First-principles data

Within r²SCAN+U, WBO<sub>4</sub> (I4<sub>1</sub>/amd, No. 141) (temperature: 300) (remark: without scattering by spins) is found to have a maximum directional κ<sub>L</sub> at room temperature from the r2SCAN+U phonon Boltzmann transport equation of 57.39 W/m·K, an average κ<sub>L</sub> at room temperature without isotope scattering (r2SCAN+U, phonon BTE) of 45.97 W/m·K, a κ<sub>L</sub> along a at room temperature (BTE, r2SCAN+U) of 39.25 W/m·K, a lattice thermal conductivity along the b axis at room temperature (BTE, r2SCAN+U) of 39.25 W/m·K and a κ<sub>ph</sub> ∥ c (300 K, BTE, r2SCAN with Hubbard U) of 57.39 W/m·K. The (0001) facet of BaSnIr<sub>2</sub>O<sub>6</sub> (P6<sub>3</sub>/m, No. 176) was studied in r2SCAN (remark: may be polar), where its surface formation energy equals 1.20 J m-2. Within HSE06, 2H-tin disulfide (P-3m1, No. 164) is found to have a calculated E<sub>gap</sub> of 2.32 eV. Experiment gives it a band gap of 2.1 eV (berndtite). Within r2SCAN, Bi<sub>3</sub>SbO<sub>7</sub> (P-1, No. 2) is found to have an incompressibility of 83 GPa. Pd<sub>7</sub>Ga<sub>2</sub>O<sub>10</sub> (P2/m, No. 10) (gap: HSE06) was studied in r²SCAN, with independent particles, where its absorber thickness for OD = 3 at λ = 193 nm equals 75 nm, its Re(ñ) of the film at 193 nm equals 2.10 and its extinction coefficient k of the film at 193 nm equals 1.40. Within PBEsol, with the gap widened to HSE06's, CuBe<sub>2</sub>BS<sub>4</sub> (I-4, No. 82) (carriers: electrons) is found to have an electronic part of the relative permittivity after widening the bandgap to that of HSE06 of 5.9 and a total (electronic + ionic) dielectric constant with the gap shifted to that of HSE06 of 7.9. CsAuHfS<sub>3</sub> (Cmcm, No. 63) was studied in HSEsol, where its calculated E<sub>gap</sub> equals 1.46 eV. LiF (lithium fluoride) (Fm-3m, No. 225) was studied in r2SCAN, where its static ε<sub>r</sub> equals 8.5. As measured, it has a static permittivity of 9.27 (NaCl structure). Within r2SCAN, Ba<sub>2</sub>Si<sub>3</sub>O<sub>6</sub>(TeO<sub>3</sub>)<sub>2</sub> (P2<sub>1</sub>3, No. 198) is found to have a net magnetic moment μ of 0.00 Bohr magnetons per atom. The (001) surface of Co3TiO8 (Immm) was studied in r2SCAN, where its surface formation energy equals 1.03 J m-2. Within r2SCAN, KAu<sub>2</sub>Zn<sub>2</sub> (I4/mmm, No. 139) is found to have a net magnetic moment μ of 0.00 Bohr magnetons per atom. CaTm<sub>5</sub>MgS<sub>8</sub> (P4<sub>2</sub>/mmc, No. 131) was studied in r2SCAN, where its volume equals 21.3 Å³ per atom. Within r2SCAN, Ba<sub>2</sub>OsH<sub>6</sub> (Fm-3m, No. 225) is found to have an incompressibility of 46 GPa. KMn<sub>4</sub>GeAs<sub>2</sub> (P4/mmm, No. 123) was studied in r2SCAN, where its crystal density equals 4.71 g/cc, its energy relative to competing phases equals 30 meV per atom, its atomisation energy per atom equals 3.36 eV per atom and its total density of states (TDOS) at E<sub>F</sub> equals 0.36 per eV per atom. Within r2SCAN, the (01-15) facet of CaY<sub>2</sub>ReIrH<sub>12</sub> (R3m, No. 160) (remark: may be polar) is found to have a surface formation energy of 0.76 J m-2. GaTeI (P3m1, No. 156) was studied in HSE06+D3, where its calculated smallest direct gap equals 1.83 eV, its crystal density equals 5.38 g/cc and its energy relative to competing phases equals 19 meV per atom. Experimentally, GaTeI (phase not stated) has a density of 4.75 g/cm³.